Calculated properties

Within r2SCAN meta-GGA, Sc₂Mg₃Co (P4/mmm, tetragonal) is found to have a modulus of elasticity in shear of 41 GPa and a Young's modulus E of 99 GPa.

Within r2SCAN meta-GGA, ilmenite-type CuVO₃ (R3̄, rhombohedral) is found to have a modulus of elasticity in shear of 38 GPa and a Young's modulus E of 106 GPa.

Within r2SCAN meta-GGA, calcium magnesium orthosilicate olivine is found to have a modulus of elasticity in shear of 59 GPa and a Young's modulus E of 150 GPa. Experimentally, it has a shear modulus of 55.2 GPa (monticellite (olivine), single crystal, 298 K, isotropic average).

Within r2SCAN meta-GGA, tetragonal erbium(III) phosphate is found to have a modulus of elasticity in shear of 73 GPa and a Young's modulus E of 191 GPa.

Cd4BeTe5 (I-4) was studied in r2SCAN meta-GGA, where its modulus of elasticity in shear equals 18 GPa and its Young's modulus E equals 46 GPa.

Rh₃InSnSe₂ (R3̄m, rhombohedral) was studied in r2SCAN+rVV10, where its modulus of elasticity in shear equals 62 GPa and its Young's modulus E equals 158 GPa.

Within r2SCAN meta-GGA, Zr₂N (P4₂/mnm, tetragonal) is found to have a modulus of elasticity in shear of 71 GPa and a Young's modulus E of 190 GPa.

Na₃ErBr₆ (P2₁/c, monoclinic) was studied in r2SCAN+rVV10, where its modulus of elasticity in shear equals 11 GPa and its Young's modulus E equals 27 GPa.

Within r2SCAN+rVV10, Ag₂HgSnSe₂S₂ (C2, monoclinic) is found to have a modulus of elasticity in shear of 12 GPa and a Young's modulus E of 33 GPa.

HfNiSi₂ (P4/nmm, tetragonal) was studied in r2SCAN meta-GGA, where its modulus of elasticity in shear equals 93 GPa and its Young's modulus E equals 230 GPa.

Ti₂Ga₃Al (Cmmm, orthorhombic) was studied in r2SCAN meta-GGA, where its modulus of elasticity in shear equals 78 GPa and its Young's modulus E equals 192 GPa.

Within r2SCAN meta-GGA, MgAu₅Ga (P4/mmm, tetragonal) is found to have a modulus of elasticity in shear of 24 GPa and a Young's modulus E of 67 GPa.